Calculated properties

unsupported (011) nanosheet comprising 8 cationic layers of orthorhombic Pca21-ZrO₂, polar c axis, bare surfaces by HSE06 on r2SCAN+rVV10 geometries (remark: not checked against measurements; it may have no barrier to the lower form; only metastable) -> vacuum level difference between the polar faces (positive minus negative) -1.86 eV
unsupported (101) nanosheet comprising 8 cationic layers of orthorhombic Pca21-Hf₀.₅Zr₀.₅O₂, clean slab, biaxial strain of -3%, polar axis along c, alternating Hf/Zr layers by r2SCAN on r2SCAN+rVV10 geometries (remark: not checked against measurements; it may have no barrier to the lower form; only metastable) -> vacuum level difference between the polar faces (positive minus negative) -2.50 eV